First-principles data

| formula | symmetry | theory | calculated band-gap energy [eV] |
|---|---|---|---|
| Ca2WTeO8 | Pnc2 | DD-RSH-CAM with spin-orbit coupling | 6.29 |